Calculated properties

| compound | symmetry | theory | volume [Å3/atom] |
|---|---|---|---|
| Sn2GaLiO6 | R3, #146 | SevenNet-0+D3(BJ) (machine-learned potential) | 11 |